At the r²SCAN+rVV10 level, AuNi3Hf4 [Pm] shows a near-Fermi-level density of states (DOS, window half-width ≈ 0.4 eV) of 0.634 states/eV per atom.
According to rVV10, Ta-site Sb in 1T-tantalum disulfide (1-in-9 replacement) has a near-Fermi-level density of states (DOS, window half-width ≈ 0.4 eV) of 0.430 states/eV per atom.